Computed values

Calculations on Gd on Pb's site in galena (PbS) (Fm-3m) (with the pure elements as reservoirs) with rev-vdW-DF2 with HSE06 band edges (remark: the guest's 4f shell is frozen; not checked against measurements) yield a defect formation energy at mid-gap of -3.79 eV and a ground-state defect charge for E_F − E_V = E_g/2 of 1 e.
Calculations on a bilayer of MoSiGeN4 (N-Si-N-Mo-N-Ge-N from the bottom) on MoSiGeN4 (N-Ge-N-Mo-N-Si-N from the bottom) in AbBcBbA BaAcAaB stacking (sites lettered from the bottom, anions in capitals) with optB86b-vdW (remark: not checked against measurements) yield an interlayer distance between facing atomic planes of 2.847 Å, an in-plane rigid-layer mode frequency of 24.5 1/cm and an out-of-plane rigid-layer mode frequency of 31.9 1/cm.
Calculations on CoCp2 adsorbed on AlN(0001), with NH2 on three in four of the top Al atoms and NH3 on the rest (coverage 1.00 per nm², intact) with ωB97M-V//r²SCAN+rVV10 (remark: not checked against measurements; the slab has an unscreened polarization field) yield an E_slab+ads − E_slab − E_ads,free of -0.59 eV.
With TASK, we obtain for carbon interstitial near the heterointerface of an amorphous Al2O3 film on amorphous InGaZn4O7 (2.0 Å into the amorphous Al2O3 from interface 2, bonded to 1 Al + 2 O at charge +2, bonded to 2 Al + 1 O at charge 0) (remark: one site in one model; one charge is only metastable; includes a wider rearrangement of the stack; not converged with the cell's size; the same calculation in HSE06 missed its lab check) an ε(+2/+1) − E_VBM, a-InGaZn4O7 of 2.85 eV and an ε(+2/0) − E_VBM, a-InGaZn4O7 of 2.42 eV.
With r2SCAN, we obtain for a complex of Ge at a substitutional site and a C interstitial (Ge_{C}–C_{i}) in diamond (carbon) (charge -2, Cs symmetry, local vibrational mode: the highest of 5 found about its light atoms, mainly a stretch of C-C) (remark: the defect has a further local mode, which wasn't calculated) a harmonic wavenumber of 1865 1/cm, a harmonic LVM frequency (defect carbon as ¹³C instead of ¹²C) of 1824 1/cm and a harmonic LVM frequency ω with ¹³C instead of ¹²C at one neighbour 1.33 Å from the defect C atom of 1841 1/cm.
With transition-state theory on r²SCAN+rVV10, we obtain for the reaction O-Mn(EtCp)* + H2O → O-Mn(OH)* + EtCpH (co-reactant's ligand exchange; following O-H* + Mn(EtCp)2 → O-Mn(EtCp)* + EtCpH; the grafted Mn is bonded to one O and one OH of the surface) on α-cristobalite SiO2(101) surface with a single-silanol density of 4.9 nm⁻² (1.63 nm² cell) (remark: this method missed its lab check on barriers; the products lie above the transition state) a common logarithm of the barrier-crossing frequency per free site, in s⁻¹, from the gas at 1 Torr and 100 °C of 4.4, a common logarithm of the barrier-crossing frequency per free site, in s⁻¹, from the gas at 1 Torr and 200 °C of 3.8, a common logarithm of the barrier-crossing frequency per free site, in s⁻¹, from the gas at 1 Torr and 300 °C of 3.5, a common logarithm of the barrier-crossing frequency per free site, in s⁻¹, from the gas at 1 Torr and 400 °C of 3.2, a common logarithm of the rate constant in s⁻¹ for the adsorbed reactant to cross the barrier at 100 °C of 5.1 and a common logarithm of the rate constant in s⁻¹ for the adsorbed reactant to cross the barrier at 200 °C of 6.6.
Calculations on MoOCl3* → MoCl3* + O* on the Si-terminated Mo5Si3(110) surface with RPBE//rev-vdW-DF2 (remark: this method puts whole depositions too far uphill; a bond is so stretched that an adsorbate may be little more than its pieces) yield a surface reaction energy ΔE, each adsorbate in its own cell of -1.12 eV.
With r2SCAN, we obtain for a-In-Ga-Zn-O (In:Ga:Zn = 3:1:1) containing an O_i defect (at a site where it rests at charge 0 as a peroxide ion, with O bonded to In at 2.26 Å, In at 2.29 Å, In at 2.31 Å, and O bonded to In at 2.27 Å, In at 2.28 Å) (remark: a learned potential made the glass; not checked against measurements, and a related check on crystals missed; a single hole may be bound too weakly; one site in one model; includes a lasting rearrangement of the glass) a (−2/−1) defect level below the bottom of the conduction band of 0.22 eV and a (−2/−1) defect level above the top of the valence band of 0.73 eV.
Calculations on B on Si's site next to a vacancy of Si in zinc-blende SiGe (F-43m) (an ordered alloy, net spin 1 μB at charge 0 and 2 μB at charge -1) with HISS + one-dimensional multiphonon theory with HSE06 coupling (remark: the spin is unsure; from an extrapolated curve; other routes probably dominate; such values missed their lab check badly, and real capture can be far faster) yield a hole capture cross section by direct multiphonon emission at 300 K for the defect in charge state -1 of 2e-18 cm².
With HSE06, we obtain for V_O near the HfO2/InP(001) interface (In-terminated InP) (1.2 Å into the amorphous HfO2 from interface 1, the upper cation-terminated (001) face of InP against HfO2, at a site bonded to 2 Hf + 1 In) (remark: one site in one model; a metastable level; this method missed its lab check) a +1/0 CTL relative to the InP VBM of 1.00 eV, a conduction band minimum of InP minus the (+1/0) charge transition level of 0.32 eV, an ε(+1/0) − E_VBM, a-HfO2 of 2.74 eV and an E_c − E(+1/0), amorphous HfO2 of 2.81 eV.
With r²SCAN+rVV10, we obtain for the reaction N-SiH2(NHtBu)* + H → N-SiH2* + tBuNH2 (ligand's removal by a hydrogen atom; following N-H* + SiH2(NHtBu)2 → N-SiH2(NHtBu)* + tBuNH2; the grafted Si is bonded to one NH of the surface) on β-Si3N4(0001) with respective NH2 and NH surface densities of 6.0 and 6.0 nm⁻² (1.50 nm² cell) (remark: the saddle covers only part of the step; charges from the smooth valence density) a q_Bader(reacting Si) at the TS of 2.85 e, a q_Bader(reacting N) at the TS of -1.43 e and a q_Bader(reacting H) at the TS of -0.10 e.
With r²SCAN+rVV10, we obtain for the band of the Si-H stretch of SiH bonded to three Si (4 modes per cell) at the reacting site after the step BCl3(g) → BCl2* + Cl* (at two bonded surface atoms (bare Si and bare Si)) on Si(110) covered with hydrogen except at the reacting site (1.3 nm² cell) (remark: the product may have lower forms) an average bond length for the stretching mode of 1.490 Å and a longitudinal interatomic force constant (Cartesian IFC) of the bond of 16.2 eV/Å².
Calculations on the aqueous cleavage of the Si-O bond of Si(OH)3-OC2H5 (a cluster model of deposited SiO2) by HF with H3O⁺ (3 further explicit waters, etchant at 1 mol/L, its parts already together, associative path) with ωB97M-V/SMD//B3LYP-D4 (remark: this method missed its lab check) yield a free energy of the pre-reaction complex with respect to the isolated reactants at 25 °C of 23.0 kJ/mol, a relative Gibbs free energy of TS1 (Si-F bond forming and 3 H transfers, 25 °C, separated reactants set to zero) of 59.7 kJ/mol, a relative Gibbs energy of the intermediate adduct (25 °C, separated reactants taken as zero) of 8.2 kJ/mol, a Gibbs free energy of TS2 (Si–O bond cleavage) relative to the separated reactants at 25 °C of 12.4 kJ/mol and a relative Gibbs energy of the post-reaction complex (25 °C, separated reactants as zero) of -8.6 kJ/mol.
With r²SCAN ΔSCF on r²SCAN+rVV10 geometries, we obtain for a Cl atom (in Cl2Hf; bonded to Hf, and to Zr of the surface) of the adsorbed product of the step O-H* + O-HfCl3* → (O)2HfCl2* + HCl (earlier: HfCl4 binds at O-H and loses Cl as HCl) on hydroxylated monoclinic ZrO2(-111), with 4.5 bridging OH per nm² (coverage 0.75 per nm²) (remark: its lab check passed, but had no case like this; the product may have lower forms) an E_B(Cl 2p3/2) (adsorbate-free surface E_vac = 0, calibrated to one experimental line) of 203.21 eV.
Calculations on B substituting for W in amorphous WSi2 (mean over sites) with RPBE on r²SCAN geometries (remark: not checked against measurements; a learned potential made the glass; sites were chosen for an easy hop of the host's atom) yield an energy barrier for hopping into an adjacent W vacancy of 1.01 eV.
Calculations on a-In-Sn-Zn-O (In:Sn:Zn = 3:1:2) containing an H_i defect (145-atom sample no. 5) with DD-PBE0 + transition-state theory with r²SCAN prefactors (remark: a learned potential made the glass; the activation energy is too high, to judge by measurements on In-Ga-Zn oxides) yield a base-10 logarithm of the defect diffusivity in cm²/s at 100 °C in the +1 charge state of -17.7, a base-10 logarithm of the defect diffusivity in cm²/s at 200 °C in the +1 charge state of -14.5, a base-10 logarithm of the defect diffusivity in cm²/s at 300 °C in the +1 charge state of -12.5 and a base-10 logarithm of the defect diffusivity in cm²/s at 400 °C in the +1 charge state of -11.1.
With HSE06 ΔSCF on r²SCAN+rVV10 geometries, we obtain for a C atom (bonded to O and 2 C) of intact adsorbed acetylacetone (enol) on unfunctionalized (0001) face of hexagonal La2O3 (coverage 0.83 per nm²) (remark: its lab check passed, but had no case like this; at best metastable, as a reacted form is lower; a little less sure, as it converged slowly) an E_B(C 1s) (adsorbate-free surface E_vac = 0, calibrated to one experimental line) of 291.06 eV.
Calculations on H_i near the interfaces of HfO2 with a SiO2 interlayer on Si(110) (1.8 Å into the amorphous SiO2 from interface 1, the upper (110) face of Si against SiO2, bonded to 1 O at charge +1, bonded to 1 Hf + 1 Si at charge -1) with HSE06 (remark: one site in one model; one charge is only metastable; the H stays a proton, with its electrons on the stack's own atoms; this method missed its lab check; includes rebonding) yield an ε_vert(0→+1) − E_V(Si) of 0.14 eV, a lattice relaxation energy following the vertical 0 → +1 transition of 1.18 eV and a configuration coordinate displacement ΔQ for the +1/0 transition of 9.1 amu^½ Å.
With r²SCAN-D4//ωB97X-D3(BJ), we obtain for the gas-phase dissociative ionization e⁻ + CoCp(C2Me2)(CO) → CoCp(C2Me2)⁺ + CO + 2 e⁻ (C2Me2: 2-butyne) (remark: not checked against measurements; the double hybrid and the other functionals disagree) a reaction threshold energy from thermochemistry at 0 K of 8.18 eV.
Calculations on the reaction O-SiH3* + H2O → O-SiH2(OH)* + H2 (co-reactant's ligand exchange; following O-H* + SiH3(NiPr2) → O-SiH3* + HNiPr2; the grafted Si is bonded to two O of the surface) on hydroxylated monoclinic HfO2(-111), with 2.3 terminal OH and 2.3 bridging OH per nm² (1.31 nm² cell) with rev-vdW-DF2//r²SCAN+rVV10 (remark: not checked against measurements) yield a pre-reaction adsorption energy (negative = energetically favorable) of -1.26 eV and a ΔE_rxn (separated reactants → separated products) of -1.65 eV.
Calculations on aqueous Zr-O scission with H3PO4 as the etching species (Zr(OH)3-OZr(OH)3 cluster for ZrO2) (no further explicit waters, etchant at 1 mol/L, a path on which the metal first binds the new group) with PBE0-D3(BJ)/SMD//B3LYP-D4 (remark: this method missed its lab check; the change with temperature is unreliable; the metal has fewer neighbors than in many solids, so may react far more easily than its film; the metal may hold too few waters; ωB97M-V's barriers on metals are below measured ones; forms with a further bridge, which can be much lower, were left out) yield a log10 k (Eyring, per bond, k in s⁻¹, 80 °C, 1 M etchant) of 5.1 and a log10 k (Eyring, per bond, k in s⁻¹, 160 °C, 1 M etchant) of 6.4.
With rev-vdW-DF2, we obtain for the reaction CCO* → CO* + C* on Ir(100) a C···C distance in the TS, breaking bond of 1.79 Å, a magnitude of the imaginary vibrational wavenumber at the saddle point, slab kept rigid of 530 1/cm, a net Bader charge of the adsorbate at the transition state of -0.59 e and a zero-point energy contribution to the forward activation barrier of -0.07 eV.
With HSE06, we obtain for the Mo interstitial (Mo_{i}) in zinc blende carborundum (in the lowest form on its migration path) (remark: not checked against measurements) a relaxation volume in charge state 0 of 18.3 Å³.
Calculations on interstitial C near the interface of SiO2 on Si3N4 (1.3 Å into the amorphous SiO2 from interface 2, bonded to 1 N + 1 O + 1 Si at charge +2, bonded to 1 O + 2 Si at charge -2, Fermi level at the VBM of amorphous Si3N4, against graphite) with HISS (remark: one site in one model; the defect moves or rebonds away from this site; not checked against measurements) yield a defect formation energy in charge state 0 of 2.75 eV.
With r²SCAN+rVV10, we obtain for zirconium disulphide (P-3m1) (1T polytype, in shear on (0001) along [1-100], other stresses relaxed) (remark: the indices depend on the axes' setting, which may be turned 180° about c from the usual one) a ΔV/V_0 at shear strain γ = 1.4% of 0.0 %, a ΔV/V_0 at shear strain γ = 3.5% of 0.2 %, a ΔV/V_0 at shear strain γ = 7% of 0.8 %, a ΔV/V_0 at shear strain γ = 8.8% of 1.1 %, a ΔV/V_0 at shear strain γ = 10.5% of 1.4 % and a ΔV/V_0 at shear strain γ = 14% of 2.1 %.
Calculations on wurtzite-structure ZnO with 8.33% of its cation sites occupied by Co (stress-free, one quasi-random Zn44Co4O48 cell) with HSE06 (remark: this method missed its lab check) yield a theoretical band gap (counting any defect levels) of 1.9 eV.
With harmonic transition-state theory on rev-vdW-DF2, we obtain for the reaction AlH(hfac)* → Al(hfac)* + H* on Al/Cu-terminated θ-CuAl2(101) (hfac: hexafluoroacetylacetonate) (remark: this method missed its lab check on barriers) a log10 k_f(200 °C) in s⁻¹ of 5.8, a log10 k_f(300 °C) in s⁻¹ of 7.1, a log10 k_f(400 °C) in s⁻¹ of 8.0 and a log10(k_rev/s⁻¹) at 300 °C, per site at unit coverages of 8.1.
Calculations on SiH3 adsorbed on Si-terminated PtSi(011) (axes b < a < c) precovered with 10.1 F per nm² (1.58 nm² cell) with rev-vdW-DF2 (remark: the surface itself rearranges; the layer rearranges into a lower form than its reference; an adsorbed state may be short-lived; may include a further rebuilding of the surface) yield a sum of net atomic Bader charges over the adsorbate of 0.61 e, a ΔΦ_ads of -0.21 eV and a largest harmonic frequency of the adsorbed species of 2224 1/cm.
Calculations on an O atom (bonded to 2 Ga and 1 Zn; 3.94 Å from the defect) at interstitial H (charge -1; as H on metal; nearest metals Ga at 1.6 Å, Ga at 3.3 Å, Ga at 3.4 Å, Ga at 3.5 Å and Ga at 3.5 Å) in amorphous Ga-Zn oxide (Ga:Zn = 2:1) with r2SCAN (remark: not checked against measurements; a learned potential made the glass; usually not the lowest form at this charge; without the cell's charged background, about 0.2 eV higher per unit of positive charge; with the core hole its sign may differ) yield an O 1s XPS binding energy shift (initial-state approximation) referenced to the mean of all O sites in the defect-free film of -0.21 eV and an initial-state ΔBE(O 1s) vs. the same atom without the defect of 0.05 eV.
Calculations on N(CH3)2(ads) → CH3NCH2(ads) + H(ads) on the Pt(111) surface with harmonic transition-state theory on rev-vdW-DF2 (remark: this method missed its lab check on barriers) yield a log10 k_f(200 °C) in s⁻¹ of 10.4, a log10 k_f(300 °C) in s⁻¹ of 10.9, a log10 k_f(400 °C) in s⁻¹ of 11.3 and a log10(k_rev/s⁻¹) at 300 °C, per site at unit coverages of 6.0.
Calculations on a complex of the N interstitial and a missing Al atom (N_{i}–v_{Al}) in Al4Ca (I4/mmm) (vacancy on the 4e Al site, in a hole beside the vacant site) with r2SCAN (remark: not checked against measurements) yield a formation energy relative to the most stable N site in the extreme Al-rich limit, where a native defect has zero formation energy of 0.67 eV, a formation energy relative to the most stable N site in the extreme Ca-rich limit, where a native defect has zero formation energy of 0.00 eV and a relative formation energy of N (most stable site = 0) at chemical potentials midway between the two limits of 0.31 eV.
Calculations on an O atom (bonded to 2 In and 2 Zn; 2.95 Å from the defect) at an O vacancy holding one H (charge +1; as H on metal; the missing O was bonded to 1 In and 2 Zn; nearest metals Zn at 1.7 Å, Zn at 1.9 Å, In at 2.2 Å, Zn at 3.3 Å and Zn at 3.5 Å) in indium zinc oxide (amorphous, 1 In per 1 Zn) with LAK on r²SCAN geometries (remark: such values missed their lab check; a learned potential made the glass) yield an oxygen-17 quadrupolar coupling C_Q of -1.39 MHz.